DFT results

compound, space group, case, theory, remark, result
SnAg3, Pmmn, "D0a with b < c < a, relaxed shear, slip plane (001), shear direction [010]", RPBE, the same calculation in r2SCAN missed its lab check, ideal shear strength τ_max (first peak of true stress vs. strain) 1.86 GPa
aluminium antimonide, F-43m, pure shear stress on the (111) plane in the [-1-12] direction, HSE06 on r2SCAN geometries, the same calculation in r2SCAN missed its lab check, ideal shear strength τ_max (estimated at the strain where the r2SCAN stress peaks) 8.06 GPa
NbAl3, I4/mmm, "D022 structure, in shear on (110) along [1-11], other stresses relaxed", RPBE, the same calculation in r2SCAN missed its lab check, ideal shear strength τ_max (first peak of true stress vs. strain) 13.8 GPa
indium monophosphide, P63mc, "wurtzite, (0001)[1-100] shear, all other stress components relaxed", HSE06 on r2SCAN geometries, the same calculation in r2SCAN missed its lab check, ideal shear strength τ_max (estimated at the strain where the r2SCAN stress peaks) 6.17 GPa
hafnium(III) nitride, Fm-3m, pure shear stress on the (110) plane in the [1-10] direction, RPBE, the same calculation in r2SCAN missed its lab check; in r2SCAN an instability sets in before the peak, ideal shear strength τ_max (first peak of true stress vs. strain) 22.2 GPa
Sn4Ni3, C2/m, "Ni3Sn4-type structure, axes b < c < a, β = 105°, in shear on (001) along [010], other stresses relaxed", DFT-PBEsol, the same calculation in r2SCAN missed its lab check, ideal shear strength τ_max (first peak of true stress vs. strain) 9.39 GPa
elemental silicon, Fd-3m, "ordered alloy with N on 1 of 16 Si sites, electrically neutral R3m cell of Si15N, shear loading along [11-2] on (111), fully relaxed apart from the imposed shear", DFT-PBEsol, "not checked against measurements; the structure may change to another form before the highest stress; the cell distorts with no load, and only one orientation of that was followed; earlier instabilities weren't tested; the guest probably rearranges at a first, lower peak", "ideal shear strength (a later, higher peak of the true stress) 3.93 GPa"
dinickel silicide, Pnma, "Co2Si-type, b < a < c, (010)[100] shear, all other stress components relaxed", DFT (r2SCAN), this method missed its lab check, ideal shear strength τ_max (first peak of true stress vs. strain) 6.95 GPa; ideal-strength-to-shear-modulus ratio 0.082
VAl3, I4/mmm, "D022 structure, in shear on (001) along [010], other stresses relaxed", DFT (r2SCAN), this method missed its lab check; in r2SCAN an instability sets in before the peak, ideal shear strength τ_max (first peak of true stress vs. strain) 19.8 GPa; ideal-strength-to-shear-modulus ratio 0.170
tungsten(IV) sulfide, P63/mmc, "2H phase, sheared along [2-1-10] on (0001), remaining stresses zero", r2SCAN+rVV10, this method missed its lab check, ideal shear strength τ_max (first peak of true stress vs. strain) 0.68 GPa; ideal-strength-to-shear-modulus ratio 0.041
disilicon dinitride oxide, Cmc21, "Si2N2O-type (a > b > c), shear in the [110] direction on the (001) plane, remaining stresses relaxed to zero", DFT (r2SCAN), this method missed its lab check, ideal shear strength τ_max (first peak of true stress vs. strain) 19.2 GPa; ideal-strength-to-shear-modulus ratio 0.252